First-principles data

Task: estimate the DFT-LDA result for a neutral In vacancy in YSc2InN4 (Cmmm) (32-atom cell) (remark: doubtful: the moment doesn't fit the electron count, so bands are partly filled on this k-mesh).
Answer: net spin magnetisation per cell 2.058 μ_B and highest spin magnetic moment among all atomic sites 0.376 μ_B

Q: What does PBEsol+D3(BJ) give for Cd at the Hg position (Cd(Hg)) (site 1 of 3) in Hg₃Zn₄Te₇ (P1) (sublattice concentration 1/6) (remark: doubtful: it includes the strain energy of another functional's geometry)?
A: The substitution energy E_sub is -0.4 eV.

Task: estimate the vdW-DF-C09 result for the (0001) surface of Pt₇Au₂ (P3̄1m) (13.7 Å thick layer).
Answer: work function 6.0 eV

Task: estimate the optB88-vdW result for the (110) surface of CaCuBi (F-43m) (11.6 Å film).
Answer: electronic density of states near the Fermi level (within about 0.2 eV) 0.097 states/eV per atom

Task: estimate the HSE result for a neutral Ca vacancy (next to 6 Ba and 6 Ca) in Ba4Ca5 (I4/mmm) (27-atom cell, Ca-rich) (remark: doubtful: it includes the strain energy of another functional's geometry).
Answer: E_f 0.9 eV

Q: What does r2SCAN+rVV10+SOC give for Sn₅Ge₄Si (C2)?
A: The electronic density of states near the Fermi level (within about 0.4 eV) is 0.074 states/eV per atom.

Task: estimate the MACE-MPA-0 (machine-learned potential) result for a neutral Mo vacancy (V(Mo)) in B2 WMo (supercell of 32 atoms, under tungsten-rich conditions).
Answer: E_f 3.6 eV

Task: estimate the r2SCAN+D4 result for Cd at the Ga position (Cd(Ga)) (site 1 of 4) in Ga₄Al₄NP₇ (P1) (sublattice concentration 1/8).
Answer: substitution energy E_sub 1.8 eV

Q: What does PET-MAD-S 1.6 (machine-learned potential) give for Y₃CTe (Cmcm)?
A: The VRH shear modulus G is 48.43 GPa, the Young's modulus E in the Hill approximation is 115.8 GPa, the ν_H is 0.196, the speed of sound (longitudinal, polycrystalline) is 4.724 km/s, the transverse acoustic velocity v_T in polycrystalline form is 2.905 km/s and the Debye temperature from elastic constants is 333.1 K.

Task: estimate the r²SCAN result for Pd₆Pt₂In (Immm).
Answer: formation energy per atom -0.2 eV per atom

Q: What does r2SCAN+D3(BJ) give for Bi at the Te position (Bi(Te)) in a sheet of MoSeTe (sublattice concentration 1/12)?
A: The VBM depth below vacuum is 5.0 eV.

Q: What does vdW-DF2 give for Zr₆Ti₁₀PN₁₅ (C222)?
A: The electronic density of states near the Fermi level (within about 0.4 eV) is 0.449 states/eV per atom.